PBEsol run on Y2TiAu6 in #191 finished: ΔE_f = -0.55 eV atom⁻¹
r2SCAN+rVV10 run on Co3Pt2Fe3 in #166 (remark: doubtful: it includes the strain energy of another functional's geometry) finished: ΔE_f = -0.11 eV atom⁻¹